First-principles data

At the r²SCAN level, the (100) facet of orthorhombic ZnSnN₂ (zinc tin nitride) (#29) (11.8 Å slab) shows an ionization potential of 5.2 eV.
According to GGA-PBEsol, the (101̄0) facet of hexagonal AlVC₂ (#186) (5.7 Å slab) has an ionization potential of 5.2 eV.
At the rSCAN level, a 2D form of PtTe₂ (platinum ditelluride) shows an ionization potential of 5.0 eV.
According to GGA-PBE, a 2D form of SnGe₅S₃Se₃ (remark: doubtful) has an ionization potential of 4.9 eV.
At the GGA-PBE level, a 2D form of monoclinic ordered WSe₁.₅Te₀.₅ (#12) (layer number N = 1) (remark: doubtful) shows an ionization potential of 4.7 eV.
At the GGA-PBE level, a sheet of Pb4S3O shows an ionization potential of 3.9 eV.
According to HSE06+D3(BJ), the (101̄0) facet of wurtzite aluminum nitride (#186) (8.1 Å slab) has an ionization potential of 6.5 eV. Experiment gives AlN (P63mc) an ionisation energy of 9.5 eV (air-exposed epitaxial film, unchanged after sputter and anneal, synchrotron ARUPS).
At the LDA level, the (100) facet of tetragonal ordered Al₀.₄Ga₀.₆P (#119) (3.9 Å slab) shows an ionization potential of 6.0 eV.
According to PBE0@PBE, the (010) facet of monoclinic ordered AlP₀.₂₅As₀.₇₅ (#8) (7.9 Å slab) has an ionization potential of 6.3 eV.
At the GGA-PBE level, the (001) facet of monoclinic ordered Sn₀.₅Ge₀.₂₅Si₀.₂₅ (#12) (slab thickness 15.0 Å, H-passivated) shows an ionization potential of 4.4 eV.
According to LDA, a 2D form of rhombohedral ordered InSe₀.₅S₀.₅ (#160) (layer count 4) (remark: doubtful) has an ionization potential of 6.1 eV.
At the LDA level, a 2D form of 3R-MoSSe (#160) (layer count 4) (remark: doubtful) shows an ionization potential of 6.0 eV.
At the TPSS level, the (010) facet of orthorhombic MgZn₂Se₃ (#44) (12.2 Å slab) shows an ionization potential of 6.1 eV.
At the PBEsol+D3 level, the (110) surface of zinc-blende BP (F-43m) (6.4 Å film) shows an ionization potential of 5.8 eV.
According to r2SCAN+rVV10, a (11-20) film of Ga2NAs (about 7 Å thick (on the ordered crystal's own axes), with P for the outermost As) has an ionization potential of 5.3 eV.
At the LDA level, a 2D form of monoclinic Sn₂GeSSe₅ (#8) (layer number N = 1) (remark: doubtful) shows an ionization potential of 6.2 eV.